Simulation summary

1. Ni-Zn compound Ni$_2$Zn$_{11}$ (I$\bar{4}$3m): DFT-PBEsol magnetization M 0.00 μB/atom
2. Fe$_8$Co$_2$Ge (iron cobalt germanide) (P$\bar{1}$): DFT-r2SCAN magnetization M 2.23 μB/atom